DFT results

Compound & Case & Theory & Remark & Result \\
\hline
InGaZnO$_{4}$ (amorphous, low density, 5.53 g/cm³) & In atom (bonded to 5 O; to 6 O without the defect; 2.47 Å from the defect) at an O vacancy (charge 0; the missing O was bonded to 2 In and 1 Ga; nearest metals In at 1.5 Å, Ga at 1.7 Å, In at 2.5 Å, Zn at 3.2 Å and In at 3.5 Å) & LAK on r2SCAN geometries & such values missed their lab check, which had only other elements; a learned potential made the glass & quadrupole coupling C_Q of ¹¹⁵In 170 MHz \\
non-crystalline In–Ga–Zn oxide with [In]:[Ga]:[Zn] = 4:2:3 & In atom (bonded to 5 O at 2.04 to 2.31 Å), defect-free, quenched sample 4 & r²SCAN & such values missed their lab check, which had only other elements; a learned potential made the glass & quadrupole coupling C_Q of ¹¹⁵In -234 MHz; field-gradient asymmetry η 0.83 \\
non-crystalline In–Ga–Zn oxide with [In]:[Ga]:[Zn] = 2:1:1 & In atom (bonded to 6 O; 3.14 Å from the defect) at interstitial H (charge -1; as H on metal; nearest metals Zn at 1.7 Å, Zn at 1.8 Å, In at 2.1 Å, In at 3.1 Å and In at 3.3 Å) & LAK on r2SCAN geometries & such values missed their lab check, which had only other elements; a learned potential made the glass; usually not the lowest form at this charge; the sign means little, as η is near 1 & quadrupole coupling C_Q of ¹¹⁵In 140 MHz \\
amorphous form of In$_{2}$O$_{3}$ & In atom (bonded to 6 O; 3.81 Å from the defect) at an O vacancy holding one H (charge +1; as H on metal; the missing O was bonded to 3 In; nearest metals In at 2.2 Å, In at 2.2 Å, In at 2.3 Å, In at 3.8 Å and In at 3.8 Å) & HSE06 on r2SCAN geometries & such values missed their lab check, which had only other elements; a learned potential made the glass & quadrupole coupling C_Q of ¹¹⁵In 175 MHz \\
non-crystalline In–Ga–Zn oxide with [In]:[Ga]:[Zn] = 5:1:6 & In atom (bonded to 5 O; 2.88 Å from the defect) at interstitial H (charge +1; as a hydroxyl; nearest metals Zn at 2.6 Å, In at 2.7 Å, In at 2.7 Å, In at 2.9 Å and Zn at 2.9 Å) & HSE06 on r2SCAN geometries & such values missed their lab check, which had only other elements; a learned potential made the glass & quadrupole coupling C_Q of ¹¹⁵In -229 MHz \\
non-crystalline In–Ga–Zn oxide with [In]:[Ga]:[Zn] = 1:1:2 & In atom (bonded to 5 O; 3.79 Å from the defect) at interstitial H (charge +1; as a hydroxyl; nearest metals In at 2.5 Å, In at 2.6 Å, Zn at 2.7 Å, In at 2.8 Å and Zn at 2.8 Å) & HSE06 on r2SCAN geometries & such values missed their lab check, which had only other elements; a learned potential made the glass & quadrupole coupling C_Q of ¹¹⁵In 108 MHz \\
non-crystalline In–Ga–Zn oxide with [In]:[Ga]:[Zn] = 4:1:1 & In atom (bonded to 6 O at 2.08 to 2.46 Å), defect-free, quenched sample 3 & HSE06 on r2SCAN geometries & such values missed their lab check, which had only other elements; a learned potential made the glass & quadrupole coupling C_Q of ¹¹⁵In -118 MHz \\
amorphous In-Zn-O with In:Zn = 5:1 & In atom (bonded to 6 O; to 5 O without the defect; 3.43 Å from the defect) at interstitial H (charge -1; as H on metal; nearest metals In at 1.9 Å, In at 2.0 Å, In at 2.7 Å, In at 2.9 Å and In at 3.4 Å) & HSE06 on r2SCAN geometries & such values missed their lab check, which had only other elements; a learned potential made the glass; usually not the lowest form at this charge; includes a lasting rearrangement of the glass & quadrupole coupling C_Q of ¹¹⁵In 210 MHz \\